DFT results

r2SCAN+rVV10 predicts that triclinic C18H22Br4Hg2S2 (No. 2) has a 4p-projected electron count per Br site in the occupied bands of 5.6 and an occupied Br 4p band center relative to the valence band maximum of -1.15 eV.

r2SCAN+U predicts that monoclinic WP4O12 (No. 12) has an elastic constant C44 of 17.4 GPa, an elastic constant C55 of 18.9 GPa, an elastic constant C66 of 2.5 GPa, an elastic constant C15 of 27.0 GPa, an elastic constant C25 of 6.1 GPa and an elastic constant C35 of 5.3 GPa.